Compound & System & Method & Remark & Log10 of the rate of crossing the barrier in s⁻¹ (from the gas at 1 Torr, per free site, 100 °C) & Log10 of the rate of crossing the barrier in s⁻¹ (from the gas at 1 Torr, per free site, 200 °C) & Log10 of the rate of crossing the barrier in s⁻¹ (from the gas at 1 Torr, per free site, 300 °C) & Log10 of the rate of crossing the barrier in s⁻¹ (from the gas at 1 Torr, per free site, 400 °C) & Log10 of the rate constant of crossing the barrier in s⁻¹ (from the adsorbed state, 100 °C) & Log10 of the rate constant of crossing the barrier in s⁻¹ (from the adsorbed state, 200 °C) \\
\hline
α-cristobalite SiO2(101) with 4.9 single silanols per nm² & reaction O-SiH2Me* + H2O → O-SiHMe(OH)* + H2 (co-reactant's ligand exchange; following O-H* + SiH3Me → O-SiH2Me* + H2; the grafted Si is bonded to one O of the surface), 1.63 nm² cell & transition-state theory on HSE06-D3(BJ)//r²SCAN+rVV10 & r2SCAN+rVV10 missed its lab check on barriers & -8.7 & -6.9 & -5.8 & -4.9 & -6.3 & -2.9 \\